1. hexagonal gallium mononitride, In<sub>Ga</sub>–Cd<sub>Ga</sub> complex, charge +1, spin 1, about C1 symmetry, nucleus: Ga with 4 N at 1.93 to 1.96 Å, 1.96 Å from the atom with the most spin: r2SCAN on HSE06 geometries (remark: the isotropic part lacks core polarization; in a test radical the isotropic part was over 25% off the all-electron value) gallium-69 contact hyperfine constant -38.5 MHz, axial hyperfine coupling constant b of ⁶⁹Ga (with A∥ = a + 2b) 0.87 MHz